{"formula": "α-cristobalite SiO2(101) with 4.9 single silanols per nm²", "case": "gain peak (mostly the antisymmetric O-C stretch of CH bonded to two O) in the infrared difference spectrum (after less before, reacting groups only, field normal to the surface, 20 cm-1 line width) of the step O-HfCl3* + HCOOH → O-HfCl2(O2CH)* + HCl (earlier: HfCl4 binds at O-H and loses Cl as HCl), 1.6 nm² cell", "xc": "r2SCAN+rVV10", "remark": "such values missed their lab check in r2SCAN+rVV10; the product may have lower forms", "harmonic wavenumber [1/cm]": 1586}